Within HSE06, the (100) surface of KPdH [No. 63] (d_slab = 10.9 Å) is found to have an E_vac − E_CBM of 2.10 eV.
The (100) surface of Sr3AsBi [Pmmn] (4.8 Å film) was studied in r2SCAN, where its E_vac − E_CBM equals 2.59 eV.
A sheet of Li2PdBr6 [P-31m] (1 layer) was studied in LDA, where its E_vac − E_CBM equals 5.82 eV.
The (001) surface of Ca2CdO3 [No. 71] (d_slab = 5.0 Å) was studied in r²SCAN+D3(BJ), where its E_vac − E_CBM equals 1.87 eV.
Within HSE12, the (100) surface of Fr2NbSeBr5 [No. 107] (d_slab = 7.6 Å) is found to have an E_vac − E_CBM of 3.99 eV.
Within HSE03+SOC, a sheet of ZrSe2I2 [No. 12] (2 layers thick) is found to have an E_vac − E_CBM of 4.29 eV.
The (001) surface of AuCuSeS3 [No. 11] (d_slab = 15.3 Å) was studied in HSE03+SOC, where its E_vac − E_CBM equals 4.38 eV.
Within r2SCAN, the (100) surface of Cu2InAlS2Se2 [No. 5] (d_slab = 11.0 Å) is found to have an E_vac − E_CBM of 3.84 eV.
As measured, TiO2 (rutile, P42/mnm) has an electron affinity of 4 eV. The (110) surface of rutile titania [No. 136] (d_slab = 9.8 Å) was studied in SCAN, where its E_vac − E_CBM equals 6.04 eV.
Within LDA, the (100) surface of In5GaP6 [C2] (18.5 Å film) is found to have an E_vac − E_CBM of 4.27 eV.
Within HSE06, the (001) surface of Ge2Si3 [No. 15] (film thickness: 9.3 Å, termination: H) is found to have an E_vac − E_CBM of 3.19 eV.
Within HSE06, the (001) surface of Ca2RhF8 [No. 12] (d_slab = 4.2 Å) is found to have an E_vac − E_CBM of 7.22 eV.
A (001) film of Lu2ZrO5 (≈11-Å-thick layer with the outermost Lu substituted by Y, indices in the ordered crystal's lattice basis) was studied in HSE06, where its E_vac − E_CBM equals 1.04 eV.
Within r2SCAN, the (100) surface of Na2InGaSe4 [No. 82] (d_slab = 16.8 Å) is found to have an E_vac − E_CBM of 4.10 eV.
A sheet of Sn5S6Se4 [No. 12] (2 layers thick) was studied in HISS, where its E_vac − E_CBM equals 5.03 eV.
The (11-20) surface of wurtzite copper(I) hydride (d_slab = 8.5 Å) was studied in rSCAN, where its E_vac − E_CBM equals 3.74 eV.
The (100) surface of BiVO4 [C2] (9.5 Å film) was studied in r2SCAN, where its E_vac − E_CBM equals 4.81 eV.
Within HSE06, the (001) surface of LaCrF6 [No. 225] (d_slab = 12.6 Å) is found to have an E_vac − E_CBM of 3.31 eV.
The (110) surface of InGaAlP3 [No. 36] (d_slab = 7.7 Å) was studied in r²SCAN+D3(BJ), where its E_vac − E_CBM equals 3.63 eV.
The (110) surface of AgBiSF2 [No. 63] (d_slab = 11.0 Å) was studied in PBEsol, where its E_vac − E_CBM equals 3.44 eV.
The (100) surface of Rb2NaZrOF5 [No. 107] (d_slab = 9.2 Å) was studied in PBEsol, where its E_vac − E_CBM equals 1.87 eV.
The (001) surface of TlFeBr4 [No. 52] (d_slab = 10.1 Å) was studied in HSE06 (remark: not the ground state), where its E_vac − E_CBM equals 4.78 eV.
A neutral vacant chlorine site (next to 1 Mg and 2 Mn) in a sheet of Mg2MnCl6 (27-atom host supercell) was studied in PBEsol, where its E_vac − E_CBM equals 4.09 eV.
Within HSE06, the (010) surface of Na2TlAs [P21/m] (11.3 Å film) is found to have an E_vac − E_CBM of 2.75 eV.